DFT results

Calculations on intermetallic Ir6CuGa5 (space group Cmmm) with DFT-r2SCAN yield an unscreened plasma frequency of 5.19 eV, an rms band velocity at the Fermi level of 8.47 ×10⁵ m/s, a ρλ of 16.1 ×10⁻¹⁶ Ω m², a lowest free-carrier plasma energy of 4.80 eV, a largest intraband plasma frequency of 5.49 eV and a product of bulk resistivity and mean free path (ρ0λ) along the optimal axis of 14.7 ×10⁻¹⁶ Ω m².
With DFT-r2SCAN, we obtain for MoEuO4Br (space group P-1) an unscreened plasma frequency of 0.89 eV, an rms band velocity at the Fermi level of 1.16 ×10⁵ m/s, a ρλ of 178 ×10⁻¹⁶ Ω m², a lowest free-carrier plasma energy of 0.12 eV, a largest intraband plasma frequency of 1.52 eV and a product of bulk resistivity and mean free path (ρ0λ) along the optimal axis of 72.5 ×10⁻¹⁶ Ω m².
With DFT-r2SCAN, we obtain for Sc2Co5B4 (scandium cobalt boride) (space group Fmmm) an unscreened plasma frequency of 2.95 eV, an rms band velocity at the Fermi level of 3.06 ×10⁵ m/s, a ρλ of 18.8 ×10⁻¹⁶ Ω m², a lowest free-carrier plasma energy of 2.46 eV, a largest intraband plasma frequency of 3.28 eV and a product of bulk resistivity and mean free path (ρ0λ) along the optimal axis of 14.6 ×10⁻¹⁶ Ω m².
Calculations on intermetallic Ni2Pt (space group Cmcm) with DFT-r2SCAN yield an unscreened plasma frequency of 5.49 eV, an rms band velocity at the Fermi level of 3.51 ×10⁵ m/s, a ρλ of 7.52 ×10⁻¹⁶ Ω m², a lowest free-carrier plasma energy of 5.32 eV, a largest intraband plasma frequency of 5.63 eV and a product of bulk resistivity and mean free path (ρ0λ) along the optimal axis of 6.99 ×10⁻¹⁶ Ω m².
Calculations on V3CrAl (space group C2/m) with DFT-r2SCAN yield an unscreened plasma frequency of 2.45 eV, an rms band velocity at the Fermi level of 1.72 ×10⁵ m/s, a ρλ of 15.7 ×10⁻¹⁶ Ω m², a lowest free-carrier plasma energy of 1.34 eV, a largest intraband plasma frequency of 3.77 eV and a product of bulk resistivity and mean free path (ρ0λ) along the optimal axis of 7.13 ×10⁻¹⁶ Ω m².
Calculations on intermetallic Fe3Ni (space group P2/m) with DFT-r2SCAN yield an unscreened plasma frequency of 6.64 eV, an rms band velocity at the Fermi level of 5.78 ×10⁵ m/s, a ρλ of 8.38 ×10⁻¹⁶ Ω m², a lowest free-carrier plasma energy of 6.13 eV, a largest intraband plasma frequency of 7.23 eV and a product of bulk resistivity and mean free path (ρ0λ) along the optimal axis of 6.05 ×10⁻¹⁶ Ω m².
With DFT-r2SCAN, we obtain for intermetallic Ni5Ir3 (space group Cmmm) an unscreened plasma frequency of 4.91 eV, an rms band velocity at the Fermi level of 2.91 ×10⁵ m/s, a ρλ of 6.74 ×10⁻¹⁶ Ω m², a lowest free-carrier plasma energy of 4.53 eV, a largest intraband plasma frequency of 5.12 eV and a product of bulk resistivity and mean free path (ρ0λ) along the optimal axis of 6.12 ×10⁻¹⁶ Ω m².
Calculations on intermetallic La3ZnGa2 (space group P4/mmm) with DFT-r2SCAN yield an unscreened plasma frequency of 3.27 eV, an rms band velocity at the Fermi level of 3.90 ×10⁵ m/s, a ρλ of 21.8 ×10⁻¹⁶ Ω m², a lowest free-carrier plasma energy of 3.23 eV, a largest intraband plasma frequency of 3.36 eV and a product of bulk resistivity and mean free path (ρ0λ) along the optimal axis of 18.8 ×10⁻¹⁶ Ω m².
Calculations on Mn12Rh4N (manganese rhodium nitride) (space group P2/m) with DFT-r2SCAN yield an unscreened plasma frequency of 2.75 eV, an rms band velocity at the Fermi level of 2.96 ×10⁵ m/s, a ρλ of 21.1 ×10⁻¹⁶ Ω m², a lowest free-carrier plasma energy of 2.56 eV, a largest intraband plasma frequency of 3.03 eV and a product of bulk resistivity and mean free path (ρ0λ) along the optimal axis of 18.1 ×10⁻¹⁶ Ω m².
With DFT-r2SCAN, we obtain for intermetallic HfTaNb2 (space group Fm-3m) an unscreened plasma frequency of 7.53 eV, an rms band velocity at the Fermi level of 4.88 ×10⁵ m/s and a ρλ of 4.61 ×10⁻¹⁶ Ω m².
Calculations on Ca2YS3 (calcium yttrium sulfide) (space group Immm) with DFT-r2SCAN yield an unscreened plasma frequency of 3.90 eV, an rms band velocity at the Fermi level of 6.78 ×10⁵ m/s, a ρλ of 22.8 ×10⁻¹⁶ Ω m², a lowest free-carrier plasma energy of 3.66 eV, a largest intraband plasma frequency of 4.09 eV and a product of bulk resistivity and mean free path (ρ0λ) along the optimal axis of 21.8 ×10⁻¹⁶ Ω m².
Calculations on intermetallic Sc2PdGa (space group P4/mmm) with DFT-r2SCAN yield an unscreened plasma frequency of 4.56 eV, an rms band velocity at the Fermi level of 5.57 ×10⁵ m/s, a ρλ of 13.7 ×10⁻¹⁶ Ω m², a lowest free-carrier plasma energy of 4.39 eV, a largest intraband plasma frequency of 4.87 eV and a product of bulk resistivity and mean free path (ρ0λ) along the optimal axis of 12.1 ×10⁻¹⁶ Ω m².
Calculations on intermetallic TaCr4Al (space group F-43m) with DFT-r2SCAN yield an unscreened plasma frequency of 3.89 eV, an rms band velocity at the Fermi level of 4.22 ×10⁵ m/s and a ρλ of 15.0 ×10⁻¹⁶ Ω m².
With DFT-r2SCAN, we obtain for intermetallic MoPd9Zn2 (space group P4/mmm) an unscreened plasma frequency of 3.19 eV, an rms band velocity at the Fermi level of 2.96 ×10⁵ m/s, a ρλ of 17.5 ×10⁻¹⁶ Ω m², a lowest free-carrier plasma energy of 2.00 eV, a largest intraband plasma frequency of 3.64 eV and a product of bulk resistivity and mean free path (ρ0λ) along the optimal axis of 14.5 ×10⁻¹⁶ Ω m².
Calculations on intermetallic BaPt3In4 (space group R-3m) with DFT-r2SCAN yield an unscreened plasma frequency of 4.39 eV, an rms band velocity at the Fermi level of 6.67 ×10⁵ m/s, a ρλ of 19.6 ×10⁻¹⁶ Ω m², a lowest free-carrier plasma energy of 2.77 eV, a largest intraband plasma frequency of 5.01 eV and a product of bulk resistivity and mean free path (ρ0λ) along the optimal axis of 15.2 ×10⁻¹⁶ Ω m².
Calculations on ordered BaIn0.25Ga0.75 (space group Pmm2) with DFT-r2SCAN yield an unscreened plasma frequency of 2.42 eV, an rms band velocity at the Fermi level of 3.24 ×10⁵ m/s, a ρλ of 28.9 ×10⁻¹⁶ Ω m², a lowest free-carrier plasma energy of 1.69 eV, a largest intraband plasma frequency of 2.97 eV and a product of bulk resistivity and mean free path (ρ0λ) along the optimal axis of 20.1 ×10⁻¹⁶ Ω m².
Calculations on intermetallic Ti3TaFe2 (space group P4/mmm) with DFT-r2SCAN yield an unscreened plasma frequency of 3.98 eV, an rms band velocity at the Fermi level of 3.65 ×10⁵ m/s, a ρλ of 12.3 ×10⁻¹⁶ Ω m², a lowest free-carrier plasma energy of 3.15 eV, a largest intraband plasma frequency of 4.34 eV and a product of bulk resistivity and mean free path (ρ0λ) along the optimal axis of 10.6 ×10⁻¹⁶ Ω m².
With DFT-r2SCAN, we obtain for intermetallic ScTi2Ga4 (space group I4/mmm) an unscreened plasma frequency of 2.88 eV, an rms band velocity at the Fermi level of 3.27 ×10⁵ m/s, a ρλ of 20.6 ×10⁻¹⁶ Ω m², a lowest free-carrier plasma energy of 2.83 eV, a largest intraband plasma frequency of 2.96 eV and a product of bulk resistivity and mean free path (ρ0λ) along the optimal axis of 20.6 ×10⁻¹⁶ Ω m².
With DFT-r2SCAN, we obtain for intermetallic Zr2Nb (space group C2/m) an unscreened plasma frequency of 4.00 eV, an rms band velocity at the Fermi level of 3.22 ×10⁵ m/s, a ρλ of 10.9 ×10⁻¹⁶ Ω m², a lowest free-carrier plasma energy of 3.59 eV, a largest intraband plasma frequency of 4.40 eV and a product of bulk resistivity and mean free path (ρ0λ) along the optimal axis of 9.09 ×10⁻¹⁶ Ω m².
With DFT-r2SCAN, we obtain for intermetallic Ca2Zn5Ga3 (space group Ibam) an unscreened plasma frequency of 5.41 eV, an rms band velocity at the Fermi level of 7.75 ×10⁵ m/s, a ρλ of 13.7 ×10⁻¹⁶ Ω m², a lowest free-carrier plasma energy of 5.16 eV, a largest intraband plasma frequency of 5.87 eV and a product of bulk resistivity and mean free path (ρ0λ) along the optimal axis of 12.5 ×10⁻¹⁶ Ω m².
Calculations on SnAuGeAs (space group R3m) with r2SCAN+rVV10 yield an unscreened plasma frequency of 4.87 eV, an rms band velocity at the Fermi level of 8.14 ×10⁵ m/s, a ρλ of 18.1 ×10⁻¹⁶ Ω m², a lowest free-carrier plasma energy of 4.50 eV, a largest intraband plasma frequency of 5.05 eV and a product of bulk resistivity and mean free path (ρ0λ) along the optimal axis of 17.7 ×10⁻¹⁶ Ω m².
Calculations on intermetallic SrLa3Mg4 (space group Pmmm) with DFT-r2SCAN yield an unscreened plasma frequency of 2.38 eV, an rms band velocity at the Fermi level of 2.80 ×10⁵ m/s, a ρλ of 26.2 ×10⁻¹⁶ Ω m², a lowest free-carrier plasma energy of 2.17 eV, a largest intraband plasma frequency of 2.49 eV and a product of bulk resistivity and mean free path (ρ0λ) along the optimal axis of 23.9 ×10⁻¹⁶ Ω m².
With DFT-r2SCAN, we obtain for AgAu14Ge (space group Amm2) an unscreened plasma frequency of 5.67 eV, an rms band velocity at the Fermi level of 8.29 ×10⁵ m/s, a ρλ of 13.6 ×10⁻¹⁶ Ω m², a lowest free-carrier plasma energy of 5.40 eV, a largest intraband plasma frequency of 5.90 eV and a product of bulk resistivity and mean free path (ρ0λ) along the optimal axis of 13.0 ×10⁻¹⁶ Ω m².
Calculations on intermetallic MgAg2Ga3 (space group Pmc21) with DFT-r2SCAN yield an unscreened plasma frequency of 5.93 eV, an rms band velocity at the Fermi level of 8.82 ×10⁵ m/s, a ρλ of 13.1 ×10⁻¹⁶ Ω m², a lowest free-carrier plasma energy of 5.67 eV, a largest intraband plasma frequency of 6.36 eV and a product of bulk resistivity and mean free path (ρ0λ) along the optimal axis of 11.2 ×10⁻¹⁶ Ω m².
Calculations on BaMg2Ni9 (space group R-3m) with DFT-r2SCAN yield an unscreened plasma frequency of 3.09 eV, an rms band velocity at the Fermi level of 2.52 ×10⁵ m/s, a ρλ of 15.2 ×10⁻¹⁶ Ω m², a lowest free-carrier plasma energy of 2.66 eV, a largest intraband plasma frequency of 3.28 eV and a product of bulk resistivity and mean free path (ρ0λ) along the optimal axis of 13.5 ×10⁻¹⁶ Ω m².
With DFT-r2SCAN, we obtain for Ag7SiF12 (space group R-3) an unscreened plasma frequency of 0.88 eV, an rms band velocity at the Fermi level of 1.46 ×10⁵ m/s, a ρλ of 99.8 ×10⁻¹⁶ Ω m², a lowest free-carrier plasma energy of 0.80 eV, a largest intraband plasma frequency of 1.01 eV and a product of bulk resistivity and mean free path (ρ0λ) along the optimal axis of 77.4 ×10⁻¹⁶ Ω m².
With DFT-r2SCAN, we obtain for intermetallic Sc2OsIr (space group Fm-3m) an unscreened plasma frequency of 7.18 eV, an rms band velocity at the Fermi level of 8.44 ×10⁵ m/s and a ρλ of 8.56 ×10⁻¹⁶ Ω m².
Calculations on HfNb6Sn6 (space group P6/mmm) with DFT-r2SCAN yield an unscreened plasma frequency of 2.82 eV, an rms band velocity at the Fermi level of 3.91 ×10⁵ m/s, a ρλ of 26.3 ×10⁻¹⁶ Ω m², a lowest free-carrier plasma energy of 2.70 eV, a largest intraband plasma frequency of 2.88 eV and a product of bulk resistivity and mean free path (ρ0λ) along the optimal axis of 25.6 ×10⁻¹⁶ Ω m².
Calculations on SrPdPtGe2 (strontium palladium platinum germanide) (space group I-4m2) with DFT-r2SCAN yield an unscreened plasma frequency of 5.15 eV, an rms band velocity at the Fermi level of 6.26 ×10⁵ m/s, a ρλ of 12.0 ×10⁻¹⁶ Ω m², a lowest free-carrier plasma energy of 4.95 eV, a largest intraband plasma frequency of 5.25 eV and a product of bulk resistivity and mean free path (ρ0λ) along the optimal axis of 10.9 ×10⁻¹⁶ Ω m².
Calculations on ordered BaAuAs0.5P0.5 (space group P-6m2) with r2SCAN+rVV10 yield an unscreened plasma frequency of 1.12 eV, an rms band velocity at the Fermi level of 4.66 ×10⁵ m/s, a ρλ of 218 ×10⁻¹⁶ Ω m², a lowest free-carrier plasma energy of 0.41 eV, a largest intraband plasma frequency of 1.34 eV and a product of bulk resistivity and mean free path (ρ0λ) along the optimal axis of 161 ×10⁻¹⁶ Ω m².
Calculations on antiperovskite RhMn3N (space group Pm-3m) with DFT-r2SCAN yield an unscreened plasma frequency of 3.30 eV, an rms band velocity at the Fermi level of 3.48 ×10⁵ m/s and a ρλ of 17.4 ×10⁻¹⁶ Ω m².
With DFT-r2SCAN, we obtain for intermetallic Zr2PtGa2 (space group P4/mbm) an unscreened plasma frequency of 2.27 eV, an rms band velocity at the Fermi level of 3.11 ×10⁵ m/s, a ρλ of 33.4 ×10⁻¹⁶ Ω m², a lowest free-carrier plasma energy of 1.97 eV, a largest intraband plasma frequency of 2.77 eV and a product of bulk resistivity and mean free path (ρ0λ) along the optimal axis of 24.0 ×10⁻¹⁶ Ω m².